First-principles data

compound, case, method, remark, result
amorphous Ga-Zn mixed oxide with a molar Ga-to-Zn ratio of 2:1, "O atom (bonded to 3 Ga; 2.54 Å from the defect) at an O vacancy holding two H (charge 0; as two H on metals; the missing O was bonded to 2 Ga and 2 Zn; nearest metals Zn at 1.7 Å, Ga at 2.0 Å, Ga at 2.2 Å, Zn at 2.4 Å and Zn at 3.5 Å)", HSE06 on r2SCAN geometries, such values missed their lab check; a learned potential made the glass, ¹⁷O QCC (C_Q) 5.91 MHz
amorphous Ga-Zn mixed oxide with a molar Ga-to-Zn ratio of 5:1, "O atom (of a hydroxyl; neighbours Ga at 1.90 Å (which has 4 O), Ga at 2.01 Å (5 O); H at 1.001 Å; 1.0 Å from the defect) at interstitial H (charge -1; as a hydroxyl; nearest metals Ga at 2.3 Å, Ga at 2.4 Å, Ga at 2.6 Å, Zn at 2.7 Å and Ga at 3.1 Å)", DFT (r2SCAN), such values missed their lab check; a learned potential made the glass; metals trap two of the electrons, ¹⁷O QCC (C_Q) 5.95 MHz; asymmetry parameter of the nuclear quadrupole interaction 0.45
amorphous In-Zn mixed oxide with a molar In-to-Zn ratio of 1:3, "O atom (bonded to 4 Zn; 3.33 Å from the defect) at an O vacancy with one H 3.9 Å away (charge -1; as H on metal; the missing O was bonded to 1 In and 3 Zn; the metals nearest to the vacant site are Zn at 1.5 Å, Zn at 1.7 Å, Zn at 1.8 Å, Zn at 2.6 Å and Zn at 2.9 Å)", HSE06 on r2SCAN geometries, "such values missed their lab check; a learned potential made the glass; metals trap two of the electrons, and in HSE06 such forms are almost never as stable as charge +1", ¹⁷O QCC (C_Q) -1.83 MHz
amorphous In-Ga oxide (In:Ga = 1:1), "O atom (bonded to 3 In and 1 Ga at 1.94 to 2.34 Å), defect-free, quenched sample 6", LAK on r2SCAN geometries, such values missed their lab check; a learned potential made the glass, ¹⁷O QCC (C_Q) -1.59 MHz
amorphous In-Zn mixed oxide with a molar In-to-Zn ratio of 2:1, "O atom (bonded to 3 In; 3.09 Å from the defect) at an O vacancy holding one H (charge +1; as H on metal; the missing O was bonded to 4 In; nearest metals In at 2.1 Å, In at 2.2 Å, In at 2.4 Å, In at 2.8 Å and Zn at 3.7 Å)", DFT (r2SCAN), such values missed their lab check; a learned potential made the glass; the structure isn't a minimum in HSE06, ¹⁷O QCC (C_Q) 4.49 MHz; asymmetry parameter of the nuclear quadrupole interaction 0.39
amorphous In-Ga-Zn oxide (In:Ga:Zn = 2:1:2), "O atom (bonded to 2 In and 1 Zn; to 2 In, 1 Ga and 1 Zn without the defect; 3.42 Å from the defect) at interstitial H (charge -1; as a hydroxyl; nearest metals In at 2.6 Å, In at 2.7 Å, Ga at 2.7 Å, In at 2.8 Å and In at 3.0 Å)", DFT (r2SCAN), "such values missed their lab check; a learned potential made the glass; it may ionize in a larger cell; metals trap two of the electrons, and in HSE06 such forms are almost never as stable as charge +1; includes a lasting rearrangement of the glass", ¹⁷O QCC (C_Q) 4.50 MHz; asymmetry parameter of the nuclear quadrupole interaction 0.66
amorphous InGaZnO_x (In/Ga/Zn molar ratio 5/1/6), "O atom (bonded to 1 Ga and 2 Zn; 3.04 Å from the defect) at interstitial H (charge +1; as a hydroxyl; nearest metals In at 2.6 Å, Zn at 2.7 Å, In at 2.8 Å, In at 2.8 Å and Ga at 2.9 Å)", DFT (r2SCAN), such values missed their lab check; a learned potential made the glass, ¹⁷O QCC (C_Q) 3.28 MHz; asymmetry parameter of the nuclear quadrupole interaction 0.09
amorphous Ga₂O₃, "O atom (bonded to 3 Ga; 3.87 Å from the defect) at interstitial H (charge -1; as a hydroxyl; nearest metals Ga at 2.4 Å, Ga at 2.5 Å, Ga at 2.6 Å, Ga at 2.6 Å and Ga at 2.9 Å)", DFT (r2SCAN), such values missed their lab check; a learned potential made the glass; metals trap two of the electrons; includes a lasting rearrangement of the glass, ¹⁷O QCC (C_Q) 5.20 MHz; asymmetry parameter of the nuclear quadrupole interaction 0.64
amorphous InGaZnO_x (In/Ga/Zn molar ratio 1/1/2), "O atom (bonded to 1 In and 3 Zn; 3.13 Å from the defect) at interstitial H (charge -1; as a hydroxyl; nearest metals Zn at 2.5 Å, Zn at 2.6 Å, Zn at 2.6 Å, Zn at 2.6 Å and In at 2.7 Å)", DFT (r2SCAN), "such values missed their lab check; a learned potential made the glass; it may ionize in a larger cell; metals trap two of the electrons, and in HSE06 such forms are almost never as stable as charge +1; includes a lasting rearrangement of the glass", ¹⁷O QCC (C_Q) 2.60 MHz; asymmetry parameter of the nuclear quadrupole interaction 0.42
amorphous InGaZnO4 (cooled at 3 K/ps), "O atom (bonded to 1 In, 1 Ga and 1 Zn; 2.57 Å from the defect) at an O vacancy holding one H (charge -1; as H on metal; the missing O was bonded to 2 In and 2 Zn; nearest metals In at 1.7 Å, Zn at 1.9 Å, In at 2.1 Å, Zn at 2.4 Å and Ga at 3.4 Å)", DFT (r2SCAN), "such values missed their lab check; a learned potential made the glass; it may ionize in a larger cell; metals trap two of the electrons, and in HSE06 such forms are almost never as stable as charge +1", ¹⁷O QCC (C_Q) 4.45 MHz; asymmetry parameter of the nuclear quadrupole interaction 0.42
amorphous InGaZnO_x (In/Ga/Zn molar ratio 3/1/1), "O atom (bonded to 1 In and 2 Ga; 3.79 Å from the defect) at interstitial H (charge -1; as H on metal; nearest metals Zn at 1.6 Å, Ga at 1.8 Å, In at 3.1 Å, In at 3.3 Å and In at 3.3 Å)", DFT (r2SCAN), such values missed their lab check; a learned potential made the glass; usually not the lowest form at this charge, ¹⁷O QCC (C_Q) 4.77 MHz; asymmetry parameter of the nuclear quadrupole interaction 0.26
amorphous InGaZnO_x (In/Ga/Zn molar ratio 2/1/1), "O atom (bonded to 3 In and 1 Ga; 3.95 Å from the defect) at interstitial H (charge -1; as a hydroxyl; nearest metals Zn at 2.6 Å, Ga at 2.7 Å, In at 2.7 Å, In at 2.7 Å and Zn at 3.1 Å)", DFT (r2SCAN), "such values missed their lab check; a learned potential made the glass; it may ionize in a larger cell; metals trap two of the electrons, and in HSE06 such forms are almost never as stable as charge +1", ¹⁷O QCC (C_Q) -2.52 MHz; asymmetry parameter of the nuclear quadrupole interaction 0.61